Computed values

With RPBE//rev-vdW-DF2, we obtain for the reaction cyclo[C(CHCH)CHCHCHCHCH]* → cyclo[C(CHCH)CCHCHCHCH]* + H* on Ru(10-15) (remark: not checked against measurements) a reaction energy with each species adsorbed separately of 0.21 eV.